1. W(110) (clean surface), inhibitor layer of diethyl disulfide (bound by Et2S2 → 2 C2H5S*), 0.7 molecules per nm² in a 1.48 nm² surface cell: r2SCAN+rVV10 mean length of the S-W bonds to the surface 2.43 Å, mean Bader charge of a molecule's largest adsorbed fragment -0.61 e, change in the cell's dipole moment from the uninhibited surface (positive if its positive end points outward) 0.94 e Å